We ran HSE06 on r2SCAN geometries on an O atom (bonded to 2 Ga and 1 Zn; 3.35 Å from the defect) at an O vacancy (charge +2; the missing O was bonded to 1 Ga and 2 Zn; nearest metals Zn at 2.5 Å, Zn at 2.5 Å, Ga at 2.8 Å, Ga at 3.1 Å and Ga at 3.4 Å) in amorphous GaZnO_x (Ga/Zn = 1/1) (remark: such values missed their lab check; a learned potential made the glass; includes a lasting rearrangement of the glass) and found that its NQCC C_Q for ¹⁷O is 3.81 MHz. When the 12 non-hydroxyl O atoms (those within 4 Å of the defect) at interstitial H (charge -1; as a hydroxyl; nearest metals Zn at 2.4 Å, Zn at 2.4 Å, Zn at 2.7 Å, Zn at 2.8 Å and Zn at 2.9 Å) in amorphous InZnO_x (In/Zn = 1/3) is calculated with r2SCAN (remark: not checked against measurements; a learned potential made the glass; it may ionize in a larger cell; metals trap two of the electrons, and in HSE06 such forms are almost never as stable as charge +1; includes a lasting rearrangement of the glass; without the cell's charged background, about 0.2 eV higher per unit of positive charge), the mean initial-state O 1s core-level shift (CLS) in binding energy vs. the same atoms without the defect is -0.09 eV. We ran r2SCAN+rVV10 on the reaction Si-O + HBr → Si-Br + H-O of one molecule with one Si-O bond in methylated silica glass (SiCOH) with three Si atoms per methyl group (simulation cell Si30C10O55H30) (representative scissile bond of 1.61 Å, attacked Si center 4-fold coordinated by O, departing O 2-fold by Si with a bond angle of 138°) (remark: the glass is a bond-switching model) and found that its zero-point contribution to the precursor-state energy (referenced to the gas-phase molecule and pristine glass) is 0.04 eV and its change in zero-point energy on reaction (from the free molecule and the empty glass) is 0.14 eV. When Te on O's site in wurtzite ZnO in P63mc (charge +1, spin 1/2, about C1 symmetry, nucleus: Zn with 3 O at 1.93 to 1.94 Å and 1 Te at 2.53 Å, 2.53 Å from the atom with the most spin) is calculated with PBEsol on HSE06 geometries (remark: the isotropic part lacks core polarization), the isotropic hyperfine coupling constant of ⁶⁷Zn is -5.70 MHz and the Zn-67 anisotropic HFCC A_dip (A∥ = A_iso + 2A_dip) is 3.31 MHz. We ran PBEsol on the band of the bend of CH bonded to two C and Ir (the 6th highest in wavenumber of 8 such; one mode per cell) at the reacting site after the step O-H* + Ir(EtCp)(cod) → O-Ir(cod)* + EtCpH (cod = 1,5-cyclooctadiene) on alpha-cristobalite SiO2 (101) surface carrying 4.9 × 10¹⁴ single silanols/cm² (cell area 1.6 nm²) (remark: such values missed their lab check in r2SCAN+rVV10; another conformer than in r2SCAN+rVV10; the product may have lower forms) and found that its harmonic frequency is 920 cm-1. We ran LAK on r2SCAN geometries on an O atom (bonded to 3 Ga; 3.48 Å from the defect) at an O vacancy holding one H (charge +1; as H on metal; the missing O was bonded to 3 Ga; nearest metals Ga at 1.8 Å, Ga at 2.1 Å, Ga at 2.9 Å, Ga at 3.1 Å and Ga at 3.7 Å) in amorphous GaZnO_x (Ga/Zn = 5/1) (remark: such values missed their lab check; a learned potential made the glass; includes a lasting rearrangement of the glass) and found that its NQCC C_Q for ¹⁷O is 4.93 MHz. When the reaction Si-H* + WF6 → Si-WF5* + HF (ligand exchange on a hydrogen-ended surface) on 4H-SiC(0001), with one H on each top Si atom (0.98 nm² supercell) is calculated with HSE06-D3(BJ)//r2SCAN+rVV10 with a ωB97M-V cluster correction (remark: not checked against measurements; on the hexagonally stacked one of this polytype's two terraces), the ΔE_ads of the pre-reaction complex (negative when bound) is -0.30 eV, the ΔE from infinitely separated reactants to infinitely separated products is 1.96 eV, the energy change on going from infinitely separated reactants to surface-bound products, before any desorb is 2.22 eV and the energy required to desorb the gaseous product is -0.26 eV. When the CHCHCCHCCH* fragmentation step giving CHCCHCCH* + CH* on an Ir(100) slab is calculated with RPBE//rev-vdW-DF2 (remark: not checked against measurements), the reaction energy E_rxn, non-interacting separate adsorbates is -0.18 eV.